{"formula": "Na2RuTaO6", "sg": "P21/c", "xc": "a learned potential, which relaxed it where DFT didn't", "MLIP equilibrium volume V_0 [A^3/atom]": 11.14, "formation energy (MLIP relaxation, no DFT) [eV atom⁻¹]": -2.057, "distance to the convex hull for the structure optimised solely with a machine-learnt potential [meV per atom]": 34}
{"formula": "Cs4Sn3Br12", "sg": "R3m", "xc": "r²SCAN+rVV10", "net magnetization [μB/atom]": 0.00}
{"formula": "NaBC2O6", "sg": "C2221, #20", "xc": "DFT-r2SCAN", "volume [A^3/atom]": 11.6}
{"formula": "CuCrO(AsO4)", "sg": "C2/c, #15", "xc": "DFT-r2SCAN", "crystal density [g cm⁻³]": 5.03, "E_coh [eV atom⁻¹]": 4.57}